{"formula": "Sr4V2TlO9", "sg": "Fmm2, no. 42", "xc": "PBE+U", "cell length a [Å]": 5.522, "b-axis length [Å]": 30.46, "c [Å]": 5.534}
{"formula": "Li2Fe2TeO6", "sg": "C2/m, no. 12", "xc": "PBE+U", "cell length a [Å]": 5.366, "b-axis length [Å]": 9.379, "c [Å]": 5.258, "angle between the a and c axes of the conventional cell [deg]": 106.5}
{"formula": "ordered Cd0.5Zn0.5Se0.5Te0.5", "sg": "P3m1, no. 156", "case": "ε_[1-100] = -1.5%, uniaxial", "xc": "GGA-PBE", "cell length a [Å]": 4.320, "c [Å]": 7.168, "volumetric mass density [g cm⁻³]": 5.452, "average nearest-neighbor distance [Å]": 2.575, "distance from selenium to the closest atom in its first coordination shell [Å]": 2.485, "longest Se–neighbour distance in the first coordination sphere [Å]": 2.678}
{"formula": "half-Heusler NiZnSb", "case": "ε_[111] = +1%, uniaxial", "xc": "GGA-PBEsol", "cell length a [Å]": 5.854, "volumetric mass density [g cm⁻³]": 8.139, "average nearest-neighbor distance [Å]": 2.532, "distance from nickel to the closest atom in its first coordination shell [Å]": 2.531, "longest Ni–neighbour distance in the first coordination sphere [Å]": 2.547, "mean lateral strain ε_lat [%]": -0.334}